{"compound": "an O vacancy near the interface of amorphous Al2O3 on amorphous InGa3Zn2O8", "system": "1.2 Å into the amorphous Al2O3 from interface 1, total charge +2, reaction: H in the O vacancy + H on a nearby anion → the vacancy + H2", "method": "r2SCAN + transition-state theory with a kT/h prefactor", "remark": "one path at one site in one model; may include a change elsewhere in the stack; not checked against measurements", "decadic logarithm of the forward rate constant in 1/s, corrected for zero-point energy, at 125 °C": -4.4, "decadic logarithm of the forward rate constant in 1/s, corrected for zero-point energy, at 400 °C": 2.9, "log10 kr (s⁻¹, ZPE-corrected, T = 125 °C)": 6.8, "log10 kr (s⁻¹, ZPE-corrected, T = 400 °C)": 9.5}
{"compound": "near-interface Si dangling bond with two Si and one Ge back-bonds in the HfO2/SiO2/Si-strained Si0.75Ge0.25(001) stack", "system": "0.4 Å into the Si0.75Ge0.25 from interface 1, the upper (001) face of Si0.75Ge0.25 against SiO2, total charge 0, reaction: Si• + H2 → Si-H + H", "method": "HISS + transition-state theory with a kT/h prefactor", "remark": "one path at one site in one model; the released atom ends up bonded, not free; the same calculation in HSE06 missed its lab check", "decadic logarithm of the forward rate constant in 1/s, corrected for zero-point energy, at 125 °C": -1.6, "decadic logarithm of the forward rate constant in 1/s, corrected for zero-point energy, at 400 °C": 4.5}
{"compound": "Si dangling bond with two N and one O back bonds near the Si(001)/Si2N2O interface", "system": "3.5 Å into the amorphous Si2N2O from interface 1, total charge 0, reaction: Si-H + HF → Si-F + H2", "method": "HSE06 + transition-state theory with a kT/h prefactor", "remark": "one path at one site in one model; not checked against measurements", "decadic logarithm of the forward rate constant in 1/s, corrected for zero-point energy, at 125 °C": -4.4, "decadic logarithm of the forward rate constant in 1/s, corrected for zero-point energy, at 400 °C": 2.9}
{"compound": "Si3≡Si• dangling bond near the HfO2/Si(001) interface", "system": "0.7 Å into the Si from interface 2, the lower (001) face of Si against HfO2, total charge 0, reaction: Si• + H2 → Si-H + H", "method": "RPBE + transition-state theory with a kT/h prefactor", "remark": "one path at one site in one model; the released atom ends up bonded, not free; the same calculation in HSE06 missed its lab check", "decadic logarithm of the forward rate constant in 1/s, corrected for zero-point energy, at 125 °C": 2.0, "decadic logarithm of the forward rate constant in 1/s, corrected for zero-point energy, at 400 °C": 6.7, "log10 kr (s⁻¹, ZPE-corrected, T = 125 °C)": 2.1, "log10 kr (s⁻¹, ZPE-corrected, T = 400 °C)": 6.7}